First-principles data

compound & symmetry & case & method & remark & result \\
\hline
aluminium nitride & P6_3mc & recoiling Al atom, hexagonal wurtzite lattice, struck atom bound to 4 nitrogen atoms, cell of 192 atoms at 0 K, a single 51.4 eV recoil in the [-0.51 0.89 -0.38 -1] direction, 42° from heading straight for a bonded atom, initial line of flight missing the nitrogen atom 4.3 Å ahead by 0.5 Å & RPBE on r²SCAN geometries & not checked against measurements & E_stored (relaxed defect configuration) 11.32 eV \\
aluminium oxide & - & recoiling Al atom, α-Al2O3 structure type, 6 coordinating O atoms, supercell of 190 atoms at 0 K, launched along [0.05 0.95 -1 -0.04] with 17.2 eV of kinetic energy, 38° from the vector to a coordinating atom, O atom 4.3 Å ahead lying 0.8 Å off the recoil line, individual trajectory & HSE06 on r²SCAN geometries & not checked against measurements & E_stored (relaxed defect configuration) 5.82 eV \\
trisilicon tetranitride & - & recoiling N atom, β phase of Si3N4, site off the 3-fold axes coordinated by 3 Si, 182 atoms, T = 0 K, one 27.1 eV recoil event along [-0.28 -0.4 0.68 1] at 27° to a bond vector from the site, aimed 0.5 Å wide of the N atom 2.8 Å ahead & r²SCAN & not checked against measurements & E_stored (relaxed defect configuration) 10.11 eV \\
magnesia & Fm-3m & recoiling O atom, 27.1 eV PKA bonded to 6 Mg, 184-atom supercell, 0 K, recoil along [-0.73 -0.14 -1], 37° from the direction to a bonded neighbor, impact parameter 0.6 Å relative to the O atom 2.9 Å ahead, single trajectory & HSE06 on r²SCAN geometries & not checked against measurements & E_stored (relaxed defect configuration) 9.67 eV \\
carborundum & P6_3mc & recoiling C atom, 4H polytype, on one of the polytype's inequivalent sites, bonded to 4 Si, 192-atom cell at 0 K, kicked about 3° off [11-20], 36° from pointing at a bonded neighbour, on a line that passes 0.2 Å from the C atom 3.1 Å ahead, one trajectory after a recoil of 20.6 eV & HSE06 on r²SCAN geometries & not checked against measurements & E_stored (relaxed defect configuration) 10.42 eV \\
GaAs & F-43m & recoiling As atom, bonded to 4 Ga, 144-atom cell at 0 K, kicked along [1 0.08 0.09], 55° from pointing at a bonded neighbour, on a line that passes 1.5 Å from the Ga atom 4.5 Å ahead, one trajectory after a recoil of 14.3 eV & r²SCAN & not checked against measurements & E_stored (relaxed defect configuration) 7.17 eV \\
SiO2 & - & recoiling O atom, α-quartz structure, bonded to 2 Si, 180-atom cell at 0 K, kicked along [0.45 0.55 -1 -0.62], 48° from pointing at a bonded neighbour, on a line that passes 0.6 Å from the O atom 4.5 Å ahead, one trajectory after a recoil of 22.6 eV & RPBE on r²SCAN geometries & not checked against measurements & E_stored (relaxed defect configuration) 7.34 eV \\
gallium(III) nitride & P6_3mc & recoiling Ga atom, wurtzite-type, 192-atom supercell at 0 K, one trajectory with recoil energy 24.8 eV, recoil atom 4-fold coordinated by N, moving away from one bonding partner ~3° off their bond axis, 67° from head-on with a bonding partner, polar angle 72° from c, Ga atom 4.3 Å along the launch line and 1.3 Å off it & r²SCAN & not checked against measurements & E_stored (relaxed defect configuration) 11.76 eV \\
HfO2 & - & recoiling O atom, monoclinic baddeleyite structure, axes a < b < c, β = 99°, bonded to 4 Hf, 192-atom cell at 0 K, kicked along [0.99 -1 -0.94], 71° from pointing at a bonded neighbour, on a line that passes 0.1 Å from the O atom 3.6 Å ahead & r²SCAN molecular dynamics & not checked against measurements & stored defect energy after relaxation (14.3 eV PKA) 5.01 eV \\